GaPbBi2 [No. 225] by AM05 → formation energy 0.1 eV per atom
Rh2CoAl3 [No. 123] by hybrid DFT (HSE06) → magnetic moment 0.1 μB per atom
CO2 [P42/mnm] by DFT (LDA) → shear modulus (Hill average) 10.51 GPa, Young's modulus (Hill average) 27.08 GPa, elastic constant C11 29.47 GPa, elastic constant C12 21.77 GPa, elastic constant C13 14.61 GPa; vs lab value: CO2 (solid, Pa-3): Young's modulus = 13.12 GPa (80 K)
Na3Mn2BiO6 [No. 5], biaxially strained by +1.5% in the (001) plane by EV93 → largest spin moment on one atom 3.594 μB